Computed values

magnesium aluminum oxide spinel, neutral V(Mg) defect, relative to the pure elements, supercell of 28 atoms | LDA | formation energy E_f: 9.51 eV